Simulation summary

* amorphous InGaZnO₄ cooled from the melt at 3 K/ps, Ga atom (bonded to 5 O; 3.82 Å from the defect) at an O vacancy holding two H (charge +2; as one H on metal and a hydroxyl; the missing O was bonded to 1 In, 1 Ga and 2 Zn; nearest metals Ga at 1.9 Å, Zn at 2.1 Å, Zn at 2.5 Å, In at 2.6 Å and Ga at 3.5 Å): r²SCAN (remark: such values missed their lab check; a learned potential made the glass; includes a lasting rearrangement of the glass; the sign means little, as η is near 1) ⁷¹Ga quadrupole coupling C_Q (eQV_zz/h) -12.4 MHz, asymmetry η_Q of the quadrupole coupling tensor 0.90